Simulation summary

At the GGA-PBEsol level, Li2MoS4 (space group Fd-3m) shows a ρ of 2.900 g/cc, a mean NN distance of 2.305 Å, an a-axis lattice constant of 10.29 Å and a mean radius of the first coordination shell around the sulfur site of 2.188 Å.
At the r2SCAN meta-GGA level, BaSrZnLaTe4 (space group P2/m) shows a ρ of 5.473 g/cc, a mean NN distance of 3.196 Å, an a-axis lattice constant of 8.011 Å, a b-axis length of 4.628 Å, a c lattice constant of 8.143 Å and a lattice parameter β (conventional cell) of 109.2 deg.
At the HSE06 hybrid DFT level, Cs₂NbO₃F (space group I4mm) shows a ρ of 5.356 g/cc, a mean NN distance of 2.237 Å, an a-axis lattice constant of 4.028 Å, a c lattice constant of 16.27 Å and an average Cs-site bond length (9 nearest neighbors) of 3.109 Å.
At the r2SCAN meta-GGA level, Pd₇PbP₂ (space group I4/mmm) shows a ρ of 10.56 g/cc, a mean NN distance of 2.499 Å, an a-axis lattice constant of 4.000 Å, a c lattice constant of 19.92 Å and an average P-site bond length (8 nearest neighbors) of 2.443 Å.
At the r2SCAN meta-GGA level, CaLiGe (space group P63/mmc) shows a ρ of 3.081 g/cc, a mean NN distance of 2.839 Å, an a-axis lattice constant of 4.615 Å, a c lattice constant of 6.992 Å and an average Li-site bond length (3 nearest neighbors) of 2.665 Å.
At the r2SCAN meta-GGA level, Fe4Sb5O13 (space group P-1) (remark: not the ground state) shows a ρ of 5.385 g/cc, a mean NN distance of 1.959 Å, an a-axis lattice constant of 9.266 Å, a b-axis length of 9.276 Å, a c lattice constant of 9.420 Å and an average Sb-site bond length (3 nearest neighbors) of 1.976 Å.
According to r2SCAN meta-GGA, Pt₂B (space group P4/mmm) has a ρ of 17.13 g/cc, a mean NN distance of 2.328 Å, an a-axis lattice constant of 3.799 Å, a c lattice constant of 2.692 Å and an average Pt-site bond length (15 nearest neighbors) of 2.963 Å.
According to r2SCAN meta-GGA, In₂Ga₃As₄Sb (space group R3m) has a ρ of 5.430 g/cc, a mean NN distance of 2.523 Å, an a-axis lattice constant of 4.204 Å, a c lattice constant of 51.57 Å and an average As-site bond length (4 nearest neighbors) of 2.567 Å.
At the GGA-PBEsol level, Al₄RuCo₄Ni (space group P4/mmm) shows a ρ of 7.236 g/cc, a mean NN distance of 2.454 Å, an a-axis lattice constant of 2.871 Å, a c lattice constant of 14.02 Å and an average Al-site bond length (14 nearest neighbors) of 2.645 Å.
According to r2SCAN meta-GGA, Li₃BiSe₄ (space group I4̄2m) has a ρ of 4.373 g/cc, a mean NN distance of 2.541 Å, an a-axis lattice constant of 5.996 Å, a c lattice constant of 11.53 Å and an average Li-site bond length (4 nearest neighbors) of 2.549 Å.
At the HSE06 hybrid DFT level, AcInOSe₂ (space group P4/nmm) shows a ρ of 7.055 g/cc, a mean NN distance of 2.504 Å, an a-axis lattice constant of 4.226 Å, a c lattice constant of 13.60 Å and a mean radius of the first coordination shell around the selenium site of 2.542 Å.
At the r2SCAN meta-GGA level, Cd₄SSeTe₂ (space group Cmmm) shows a ρ of 6.747 g/cc, a mean NN distance of 2.904 Å, an a-axis lattice constant of 8.290 Å, a b-axis length of 11.70 Å, a c lattice constant of 4.139 Å and an average Cd-site bond length (6 nearest neighbors) of 2.928 Å.